Calculated properties

| Compound | Space group | Case | Functional | Remark | Defect formation enthalpy ΔHf [eV] |
|---|---|---|---|---|---|
| GeSi4 | Cm, monoclinic | neutral Si vacancy (V_{Si}) (site 2 of 5), 30-atom cell, Si-rich | PET-MAD-S 1.6 (machine-learned potential) | - | 3.90 |
| Si3GeSn2 | P3m1, trigonal | neutral Ge vacancy (V_{Ge}), 24-atom cell, from the pure elements | vdW-DF-cx | doubtful: it includes the strain energy of another functional's geometry | 1.67 |
| ScGa2Al3N6 | Cm, monoclinic | neutral N vacancy (V_{N}) (site 3 of 6), 36-atom cell, from the pure elements | r2SCAN+rVV10 | - | 5.53 |
| Hf3Si3P8 | C2, monoclinic | neutral P-on-Si antisite defect (P_{Si}) (4-fold site), 28-atom cell, from the pure elements | r²SCAN | - | 0.42 |
| Au | Fm-3m | neutral Au interstitial, 27-atom cell, from the pure elements | AM05 | doubtful: it includes the strain energy of another functional's geometry | 4.75 |
| MoP | P63/mmc | neutral Mo vacancy (site 2 of 2), 32-atom cell, Mo-rich | LAK | doubtful: it includes the strain energy of another functional's geometry | 1.40 |
| Zn2SSe | P-4m2 | neutral Zn interstitial, 32-atom cell, from the pure elements | rev-vdW-DF2 | doubtful: it includes the strain energy of another functional's geometry | 2.95 |
| InGaAl2N4 | Cm, monoclinic | neutral Ga self-interstitial (Ga_{i}), 32-atom cell, from the pure elements | MACE-MPA-0 (machine-learned potential) | - | 5.66 |
| NbSbO5 | Cc, monoclinic | neutral O vacancy (V_{O}) (next to 2 Sb), 28-atom cell, from the pure elements | optB88-vdW | doubtful: it includes the strain energy of another functional's geometry | 2.35 |
| Ta2AsP | P-6m2, hexagonal | neutral Ta vacancy (V_{Ta}), 36-atom cell, from the pure elements | MACE-MPA-0 (machine-learned potential) | - | 2.23 |
| SnGe3 | P-4m2 | neutral Sn vacancy, 32-atom cell, Sn-rich | PET-OMat-S (machine-learned potential) | - | 2.03 |
| TiTaAl2 | Pmmm, orthorhombic | neutral Al-on-Ta antisite defect (Al_{Ta}), 32-atom cell, from the pure elements | PET-OMat-S (machine-learned potential) | - | -0.09 |
| Li2LaAl | Fm-3m, cubic | neutral La vacancy (V_{La}), 32-atom cell, from the pure elements | r²SCAN | doubtful: it includes the strain energy of another functional's geometry | 1.33 |
| CaPt3O4 | Pm-3n, cubic | neutral Pt-on-Ca antisite defect (Pt_{Ca}), 32-atom cell, from the pure elements | MACE-MPA-0 (machine-learned potential) | - | 7.87 |
| Mo2V2SeTe7 | P3m1, trigonal | neutral Te vacancy (Vac_{Te}) (site 6 of 7), 36-atom cell, from the pure elements | r2SCAN+rVV10 | - | 0.40 |
| GeSiO4 | Pmmm | neutral Si vacancy (site 1 of 2), 36-atom cell, from the pure elements | PET-OMat-S (machine-learned potential) | - | 13.58 |
| Ga3PAsSb | Imm2 | neutral P-on-Sb antisite, 30-atom cell, from the pure elements | PET-OMAD-S (machine-learned potential) | - | -0.61 |
| TiMoN2 | Pmm2, orthorhombic | neutral Mo-on-Ti antisite defect (Mo_{Ti}), 32-atom cell, from the pure elements | LDA | doubtful: it includes the strain energy of another functional's geometry | 2.28 |
| Mo2S3Te | P3m1, trigonal | neutral Mo vacancy (V_{Mo}) (next to 3 S and 3 Te), 24-atom cell, from the pure elements | PET-OMat-S+D3(BJ) (machine-learned potential) | - | 3.80 |
| Al3InSb2As2 | Pmm2, orthorhombic | neutral In vacancy (V_{In}), 32-atom cell, from the pure elements | PBEsol | - | 2.08 |
| YSc4N5 | R-3m | neutral N vacancy (site 3 of 3), 30-atom cell, from the pure elements | PBEsol | - | 3.22 |
| Sn2Ge3Se3Te2 | Cm, monoclinic | neutral Ge vacancy (V_{Ge}) (site 1 of 3), 30-atom cell, from the pure elements | PBEsol | - | 0.50 |
| SnSi3Ge4 | P3m1, trigonal | neutral Sn self-interstitial (Sn_{i}), 32-atom cell, from the pure elements | PET-MAD-S 1.6 (machine-learned potential) | - | 3.35 |
| L12 Ni3Fe | Pm-3m, cubic | neutral Ni vacancy (V_{Ni}), 32-atom cell, Fe-rich | MACE-MPA-0 (machine-learned potential) | - | 1.67 |